compound  space group  functional  remark  highest zone-center phonon frequency [cm-1]
MoRu$_{2}$Ni  P4/mmm  LDA  without LO-TO splitting  223